DFT results

Formula & Symmetry & Functional & Volume [Å³ per atom] \\
\hline
monoclinic LiY₂FeO₆ & P2₁/c & PBE & 11 \\